tetragonal Rb₂CuAuCl₂Br₄ in I4/mmm, at p = 1.5 GPa by r2SCAN meta-GGA -> volume per atom 28.1 Å³/atom